First-principles data

HfTiCu3 [P4/nmm]
functional: DFT-PBEsol
volume: 14.3 Å³/atom

zinc-blende InAs [F-43m, #216], V_In^0, 32-atom cell
functional: DFT-r2SCAN
remark: doubtful: the moment doesn't fit the electron count, so bands are partly filled on this k-mesh
net spin moment of the cell: 0.700 μB
largest spin moment on one atom: 0.029 μB

trigonal tantalum niobium molybdenum phosphide TaNbMo5P7 [P3m1, #156], Cl_P (site 2 of 7), 1 in 21
functional: DFT-r2SCAN
density of states within about 0.4 eV of the Fermi level: 0.442 states/eV per atom

tetragonal Al7 P1 Sb6 [I-4m2, #119], V_Al^0 (site 1 of 4), 28-atom cell, from the pure elements
functional: DFT-PBEsol
remark: doubtful
defect formation energy: 2.38 eV